DFT results

With HSE06 hybrid DFT, we obtain for ZnNiZrSi2 in #119 a K0 of 154 GPa. With TM, we obtain for RuNi3Al4 in P4/mmm a density of electronic states g(E) within roughly 0.2 eV on either side of the Fermi level of 0.458 states/eV per atom.